First-principles data

Cs2KRhF6 [Fm-3m], (110) surface, 12.7 Å film / SevenNet-l3i5 (machine-learned potential) / specific surface energy 0.29 J/m²
rhombohedral SrRhZnIn intermetallic [R3m], neutral In-on-Rh antisite defect, supercell size: 32 atoms / HSE06 (remark: doubtful: the average over energy may be far from the value at the Fermi level itself, and can even change the other way) / density of states within about 0.4 eV of the Fermi energy 0.456 states/eV per atom
hexagonal NbAu2 intermetallic [P6/mmm], (10-10) facet, 16.0 Å thick film / PBEsol / E_vac − EF 5.38 eV
monoclinic La3NTe3 [C2/m], P-for-Te substitution (next to 5 La and 1 Te), doped with 8.33% phosphorus / HSE06 / theoretical largest gap near EF 1.114 eV / theoretical energy gap between occupied and unoccupied states 1.114 eV / total spin magnetic moment of the cell 1 μ_B / highest spin moment of any atom 0.387 μ_B
tetragonal FeRhCo2 intermetallic [I-4m2], (100) facet, 7.2 Å thick film / PBEsol / density of states within about 0.2 eV of the Fermi energy 1.368 states/eV per atom / spin polarization near the Fermi level -38.95 % / highest spin moment of any atom 2.959 μ_B
monoclinic Sc3AsSe2 [C2/m] / PBEsol / ΔHf -1.64 eV atom⁻¹
B2 NiMn, Al-for-Mn substitution, 1-in-16 replacement / r2SCAN / unit cell dimension a 2.917 Å / average of the 8 shortest interatomic distances from the doping site 2.522 Å / relative change in volume per atom -0.229 %
hexagonal RbLiCrO4 (rubidium lithium chromium oxide) [P63], Pt-for-Li substitution, 1-in-6 replacement / PBEsol / total spin magnetic moment of the cell 1 μ_B / highest spin moment of any atom 0.720 μ_B
ThSi2-type yttrium disilicide, Ti-for-Y substitution, 1-in-10 replacement / r2SCAN+rVV10 / substitution energy 2.10 eV
monoclinic In6Al2P5Sb3 [Pm] / r2SCAN / unit cell dimension a 7.397 Å / b 4.267 Å / c-axis length 14.21 Å
orthorhombic In3Al2As4Sb(010) [Imm2], 8.5 Å thick film / vdW-DF-cx (remark: doubtful: it includes the strain energy of another functional's geometry) / specific surface energy 0.69 J/m²
cubic Cs3IrH6 (cesium iridium hydride) [Fm-3m], (110) facet, 6.3 Å thick film / LDA (remark: doubtful: it includes the strain energy of another functional's geometry) / specific surface energy 0.30 J/m²
hexagonal niobium metal [P63/mmc], Ta substitutional (16-fold site), 1-in-36 replacement / SevenNet-l3i5 (machine-learned potential) / substitution energy 0.15 eV
orthorhombic Ca2PdPt5Al4 intermetallic [Cmmm] / HSEsol (remark: doubtful) / density of states within about 0.4 eV of the Fermi energy 0.205 states/eV per atom
orthorhombic YbCeSe3 (ytterbium cerium selenide) [Cmcm], (100) facet, 4.0 Å thick film / r2SCAN / specific surface energy 0.51 J/m²
trigonal ZrMoSeTe3 [P3m1], neutral Zr-on-Mo antisite defect, supercell size: 24 atoms / r2SCAN+SOC / density of states within about 0.4 eV of the Fermi energy 0.542 states/eV per atom
rhombohedral Ti2V2C3N(11-20) [R-3m], 7.4 Å thick film / PBEsol / E_vac − EF 3.94 eV
Rb2Cd2OSe2 [C2/m] / MACE-MPA-0 (machine-learned potential) / Voigt–Reuss–Hill shear modulus 11.67 GPa / VRH Young's modulus 29.81 GPa / Voigt-Reuss-Hill Poisson ratio ν_VRH 0.277 / vL (polycrystal) 2.810 km s⁻¹ / polycrystalline shear wave velocity 1.560 km s⁻¹ / θD^el 170.0 K
orthorhombic Sc2Zr2Ti3MnP4 [Cmm2] / r2SCAN / atomic volume 16.3 Å³ per atom
VMo2TaS8 [Pmm2], In substituting for Mo (site 2 of 2), 1 in 4 / HSE06 (remark: doubtful: it includes the strain energy of another functional's geometry) / substitution energy 4.31 eV
CuPt-ordered InP0.5As0.5(11-20) [R3m], 4.2 Å thick film / PET-MAD-S 1.6 (machine-learned potential) / specific surface energy 0.53 J/m²
BaSrIrGa [R3m], (11-20) surface, 4.3 Å film / HSE06 / theoretical band gap 0.00 eV
hexagonal Y6GaAs2 (yttrium gallium arsenide) [P-62m], (10-10) facet, 13.6 Å thick film / PET-MAD-S 1.6 (machine-learned potential) / specific surface energy 0.83 J/m²
monoclinic WNi3Ru intermetallic [Cm] / PBEsol / density of states within about 0.4 eV of the Fermi energy 1.216 states/eV per atom / mixing enthalpy with respect to I4/m WNi4 and I4/m WRu4 59.12 meV/atom